1. orthorhombic Tl2LiAgI2Cl2 (space group No. 25): BEEF-vdW formation energy -1.02 eV atom⁻¹
2. Hf5CoZn4 (space group P4/mmm), (110) surface, 6.8 Å film: SevenNet-l3i5 (machine-learned potential) surface energy σ 1.28 J m⁻²